Computed values

1. monoclinic BaI<sub>3</sub>Br (No. 4): r2SCAN+rVV10 cell volume per atom 42.6 Å³ per atom
2. orthorhombic TiGe (No. 62): r2SCAN E<sub>form</sub> -0.63 eV/atom
3. monoclinic Li<sub>6</sub>Mg<sub>5</sub>In<sub>4</sub>Cl<sub>20</sub> (No. 14): r2SCAN+rVV10 E<sub>form</sub> -1.89 eV/atom
4. rhombohedral NaAlS<sub>2</sub> (No. 166): r2SCAN highest hole effective mass in any crystal direction 12.9 m0, VB1–VB2 splitting at the VBM 0.49 eV, minimum direct CB1–CB2 splitting near the CBM 1.88 eV, smallest separation ΔE<sub>min</sub> to the next band for near-edge hole states 0.00 eV, energy separation between the CBM and the opposite-spin conduction band edge 0.00 eV, energy separation between the VBM and the opposite-spin valence band edge 0.00 eV